Simulation summary

Ca3GeS4 (Pmm2)
functional: DFT (r2SCAN)
E_form: -1.89 eV/atom

NbCoSi (F-43m)
functional: rSCAN
average electron effective mass: 0.23 m0

Al2NP (Pmn21), +1% equibiaxial strain in (001)
functional: PET-MAD-S 1.6 (machine-learned potential)
average lattice thermal conductivity at room temperature: 32.95 W/m·K
directionally averaged lattice thermal conductivity at room temperature without isotope scattering: 32.95 W/m·K

ordered RuGa0.5Al0.5 (Fm-3m)
functional: PET-OMAD-S (machine-learned potential)
isotropic shear modulus μ (Hill approximation): 93.20 GPa
E_Hill: 243.1 GPa
elastic tensor component C11: 295.0 GPa
elastic tensor component C12: 162.8 GPa
elastic tensor component C44: 117.3 GPa
ν (Hill average): 0.304

Ca2PdO4 (Cmmm)
functional: WC
lowest ω_opt(Γ) (< 0 if imaginary): 128.0 1/cm

Ta2Ru3Al (P4/mmm)
functional: DFT (PBEsol)
E_form: -0.52 eV/atom

Ca2PdAu (Immm)
functional: r²SCAN+D3(BJ)
DOS within ~0.4 eV of EF: 0.431 states/eV per atom

ordered AlP0.5Sb0.5 (P3m1)
functional: PET-OMAD-S (machine-learned potential)
volume: 24.5 Å³/atom

YNi (Cmcm)
functional: DFT (r2SCAN)
lowest ω_opt(Γ) (< 0 if imaginary): 125.3 1/cm

CuSnF6 (P-1), uniaxial [010] strain of -4.5%
functional: MN15
magnetic moment: 0.12 μ_B/atom

Rb2LiScF6 (Fm-3m)
functional: M08-HX
computed band-gap energy: 12.61 eV

Zn2GeSiAs4 (I-4)
functional: DFT (PBEsol)
remark: doubtful
average electron effective mass: 0.05 m0

K2MgCdSb2 (P-4m2)
functional: vdW-DF-C09
computed band-gap energy: 0.53 eV

Pb3CdS2Se2 (R3m), shear strain of +1.2% between the [11-20] and [1-100] directions
functional: DFT (PBEsol)
lowest ω_opt(Γ) (< 0 if imaginary): 40.03 1/cm

dicalcium cuprate (Immm)
functional: DFT (r2SCAN)
longest O bond length in the first coordination shell: 1.937 Å

InAl5N4Sb2 (R3), constrained to the InAl5N4As2 lattice
functional: HSE12
computed band-gap energy: 0.80 eV